First-principles data

| formula | case | method | remark | result |
|---|---|---|---|---|
| decomposition of surface-bound CH₃OH to surface-bound CH₃O and H on Mo(110) with 8.0 coadsorbed O atoms per nm² | surface cell area 1.12 nm² | rev-vdW-DF2 | this method missed its lab check on clean surfaces' barriers | intrinsic activation energy of the surface step, from the adsorbed reactant 0.62 eV; reverse activation barrier from the separately adsorbed products 1.88 eV; change in transition-state energy from the clean surface, with both energies relative to the gas 0.31 eV |
| surface reaction CHC(O)CO_ads → CHC(C)O_ads + O_ads on single-crystal Ir(100) | - | optB88-vdW//rev-vdW-DF2 | the same calculation in rev-vdW-DF2 missed its lab check | intrinsic activation energy of the surface step, from the adsorbed reactant 0.81 eV |